Calculated properties

| crystal | symmetry | case | theory | remark | result |
|---|---|---|---|---|---|
| hexagonal NbLaSi3 | P63/mmc | (11-20) facet, slab thickness = 12.4 Å | SG4 | - | density of states within about 0.2 eV of the Fermi energy 0.671 states/eV per atom |
| LiH2N | - | sheet | LAK | - | electron affinity 1.3 eV |
| TiTaNbRu3 | P4mm | - | GGA-PBEsol | - | density of states within about 0.4 eV of the Fermi energy 0.755 states/eV per atom |
| hexagonal ordered In1.5Al0.5O3 | P-6m2 | (11-20) facet, slab thickness = 3.4 Å | HISS | - | calculated lowest direct band-gap energy E_dir 4.054 eV |
| rhombohedral Pb3Mg2S3Se2 | R-3m | - | AM05 | doubtful: it includes the strain energy of another functional's geometry | formation energy from the elements -0.9 eV atom⁻¹ |
| orthorhombic Pd3MgO6 | Cmmm | Cu at the Pd position (Cu_{Pd}) (6-fold site), 1 out of 12 | PBE0 | doubtful: the run may have ended in a false, metastable or unconverged electronic or spin state | calculated widest gap in the density of states around EF 0.816 eV; total magnetic moment per cell 0.500 μ_B; maximum spin magnetic moment on a single atom 0.184 μ_B |
| hexagonal Hf4C2AsS | P-6m2 | (11-20) facet, slab thickness = 5.0 Å | BEEF-vdW | - | WF 3.9 eV |
| tetragonal MoCs2OBr5 | I4mm | S at the O position (S_{O}), 1 out of 4 | TASK | - | total magnetic moment per cell 4 μ_B; maximum spin magnetic moment on a single atom 1.196 μ_B |
| rhombohedral RhRu5 | R32 | (10-10) facet, slab thickness = 8.1 Å | HISS | - | density of states within about 0.2 eV of the Fermi energy 0.817 states/eV per atom |
| Hf4Ti2PdSb | Pm | - | HSE06 hybrid DFT | - | formation energy from the elements -0.3 eV atom⁻¹ |
| trigonal NiRu3Mo2 | P3m1 | (11-20) facet, slab thickness = 8.1 Å | GGA-PBEsol | - | WF 4.3 eV |
| trigonal SrLi2Se2 | P-3m1 | neutral Sr self-interstitial (Sr_{i}), vs. pure elements, 30 atoms/cell | vdW-DF2 | doubtful: it includes the strain energy of another functional's geometry | defect formation energy 3.9 eV |
| beta-Al2TiO5 | Cmcm | Zn substituting for Ti, 1 in 6 | r2SCAN meta-GGA | - | substitution energy 9.4 eV |
| rhombohedral Ga4Mn3 | R-3m | (10-11) facet, slab thickness = 7.1 Å | GGA-PBEsol | - | density of states within about 0.2 eV of the Fermi energy 0.536 states/eV per atom; spin polarisation near the Fermi level -27.62 %; maximum spin magnetic moment on a single atom 3.357 μ_B |
| tetragonal Pd9Cr2Sc | P4/mmm | neutral missing Pd atom (v_{Pd}) (site 3 of 4), vs. pure elements, 48 atoms/cell | PET-OMat-S (machine-learned potential) | not the ground state | defect formation energy 1.6 eV |
| tetragonal Al4CuRh3La2 | P-4m2 | Ag at the Rh position (Ag_{Rh}) (4-fold site), 1 out of 12 | HSE06 hybrid DFT | - | density of states within about 0.4 eV of the Fermi energy 0.590 states/eV per atom |